Calculated properties

Ru4Rh5 (space group I4/mmm), (100) surface, 8.0 Å film by r²SCAN => work function Φ 4.37 eV
MnNi2Zn intermetallic (space group I4/mmm), (100) surface, 3.7 Å thick layer by GGA-PBEsol => work function Φ 4.51 eV
Ta6Mo intermetallic (space group R-3), (10-11) surface, 8.2 Å thick layer by mBEEF => work function Φ 3.90 eV
NbCo6Al5 intermetallic (space group Cmmm), (010) surface, 18.3 Å thick layer by r²SCAN (remark: doubtful) => work function Φ 4.71 eV
La4PdAg3 intermetallic (space group P4/mmm), (110) surface, 5.3 Å thick layer by HSE => work function Φ 2.67 eV
Y2ZrIr3 intermetallic (space group P63/mmc), (10-10) surface, 9.8 Å thick layer by DFT-LDA => work function Φ 3.04 eV
calcium tungsten nitride Ca2W2N5 (space group C2/m), (001) surface, 5.7 Å thick layer by HSE (remark: doubtful) => work function Φ 2.15 eV
(11-20) WC-type hafnium monosulfide surface, 11.7 Å thick layer by WC => work function Φ 3.73 eV
HfSSe, neutral missing S atom in a sheet, 36-atom simulation cell by GGA-PBEsol => work function Φ 4.87 eV
hafnium titanium boride HfTiB4 (space group I-4m2), (100) surface, 6.4 Å thick layer by SCAN => work function Φ 4.62 eV
La4YCu5 intermetallic (space group P4/mmm), (110) surface, 7.5 Å thick layer by HSE (remark: doubtful: the cells may differ in a second way, such as a distortion that only some of them made, so their differences needn't come from the stated change) => work function Φ 2.92 eV
CoPt2Ni2 intermetallic (space group R3m), (11-20) surface, 5.3 Å thick layer by GGA-PBEsol => work function Φ 5.01 eV